We ran HISS on In_Hf near the a-HfO2/a-InGaZnO4 interface (distance to interface 1 = 2.1 Å, in a-HfO2, O coordination number 7) (remark: one site in one model; involves a charge at which the stack's own anions bond to each other; the same calculation in HSE06 missed its lab check) and found that its +1/-1 trap level above the valence band edge of amorphous InGaZnO4 is 2.15 eV.
When interstitial O near the interface of amorphous Al2O3 on amorphous InGaZnO4 (1.5 Å into the amorphous InGaZnO4 from interface 2, bonded to 1 In + 2 O at charge +2, bonded to 1 Al + 1 Ga + 1 In + 1 Zn at charge -2) is calculated with TASK (remark: one site in one model; a metastable level in HSE06; the glass itself may hold the carrier; the same calculation in HSE06 missed its lab check), the +1/0 trap level above the valence band edge of amorphous InGaZnO4 is 0.57 eV.